DFT results

At the a dielectric-dependent hybrid + SOC level, KSb0.5Ta0.5O3/Sr0.5Pb0.5Sn0.5Ge0.5O3, pseudomorphic on SrTiO3(001) shows a valence band offset of KSb0.5Ta0.5O3 with respect to Sr0.5Pb0.5Sn0.5Ge0.5O3 of -1.179 eV, a calculated band gap of KSb0.5Ta0.5O3 of 5.484 eV and a calculated band gap of Sr0.5Pb0.5Sn0.5Ge0.5O3 of 2.537 eV.
According to HSE06 + SOC, Al0.1875Ga0.8125N/Al0.9375Ga0.0625N on AlN(0001) (remark: this method failed a lab check: barrier for holes) has a valence band offset of Al0.1875Ga0.8125N with respect to Al0.9375Ga0.0625N of 0.709 eV.
According to HSE06 + SOC, Zn0.75Cd0.25O/Zn0.875Cd0.125O, pseudomorphic on Zn0.75Cd0.25O(10−10) (remark: this method failed a lab check: barrier for holes) has a valence band offset of Zn0.75Cd0.25O with respect to Zn0.875Cd0.125O of -0.019 eV.
At the HSE06 + SOC level, Ge0.90625Si0.09375/GaAs0.75P0.125Sb0.125, pseudomorphic on Ge(110) shows a valence band offset of Ge0.90625Si0.09375 with respect to GaAs0.75P0.125Sb0.125 of 0.378 eV, a calculated band gap of Ge0.90625Si0.09375 of 0.749 eV and a calculated band gap of GaAs0.75P0.125Sb0.125 of 1.197 eV.